DFT results

Compound	System	Functional	Remark	O K-edge absorption cross section at the 1st of 2 peaks [Mb]	O K-edge absorption cross section at the 2nd of 2 peaks [Mb]
low-density amorphous InGaZnO₄ (4.75 g/cm³)	O atom (of a hydroxyl; neighbours Ga at 1.93 Å (which has 4 O), Zn at 2.18 Å (4 O); H at 0.975 Å; 0.98 Å from the defect) at interstitial H (charge +1; as a hydroxyl; nearest metals Ga at 2.4 Å, Zn at 2.5 Å, Zn at 2.7 Å, Zn at 2.7 Å and Zn at 3.2 Å), 1 eV broadening, energy scale calibrated to ZnO's measured peak	LAK with a full core hole on r2SCAN geometries	not checked against measurements; a learned potential made the glass	1.34	1.11